TiRuO₄(0 1 0) (space group Cmmm, no. 65), film 9.9 angstroms in thickness by r2SCAN meta-GGA → surface energy 0.75 J/m²
Ti₃Ag(1 1 1) (space group Pm3̄m, no. 221), film 9.3 angstroms in thickness by EAM (force field) → surface energy 1.19 J/m²
PtNi₄(1 0 0) (space group C2/m, no. 12), film 10.8 angstroms in thickness by RPBE (remark: doubtful: it includes the strain energy of another functional's geometry) → surface energy 2.00 J/m²
θ-Al₂O₃(0 0 1), film 5.5 angstroms in thickness by DFT (PBEsol) → surface energy 1.13 J/m²; vs observed: Al2O3 (phase not stated): mean surface energy = 0.905 J/m² (polycrystal)
rock-salt BaO (space group Fm-3m), (001) surface, 16.8 Å film by rigid-ion Morse (force field) → surface energy 0.58 J/m²
PbSiGe₂(112̄0) (space group R3m, no. 160), film 6.3 angstroms in thickness by DFT (PBEsol) → surface energy 0.66 J/m²
MgCd₂S₂Se(112̄0) (space group P3m1, no. 156), film 8.4 angstroms in thickness by PET-OMat-S (machine-learned potential) → surface energy 0.37 J/m²
LaSbTe(1 0 0) (space group P4/nmm, no. 129), film 8.7 angstroms in thickness by DFT-LDA (remark: doubtful: it includes the strain energy of another functional's geometry) → surface energy 0.88 J/m²
fct CoPt(1 1 0), film 5.6 angstroms in thickness by DFT (PBEsol) → surface energy 2.65 J/m²
CaSO₄(1 1 0) (space group F4̄3m, no. 216), film 9.0 angstroms in thickness by SevenNet-l3i5 (machine-learned potential) → surface energy 0.42 J/m²
TaWMo₃(0 1 0) (space group Cm, no. 8), film 4.5 angstroms in thickness by r2SCAN meta-GGA (remark: doubtful: it includes the strain energy of another functional's geometry) → surface energy 3.07 J/m²
fcc Ag(1 1 1), film 9.6 angstroms in thickness by PBE+D3(BJ) → surface energy 1.32 J/m²; vs observed: Ag (Fm-3m): mean surface energy = 1.14 J/m² (crystal-vapour)